First-principles data

wurtzite ZnO with 4.17% Na and 4.17% B on the cation sublattice (stress-free, one quasi-random Zn44Na2B2O48 cell) was studied in r2SCAN+rVV10, where its average internal cell parameter u, in units of c equals 0.3789.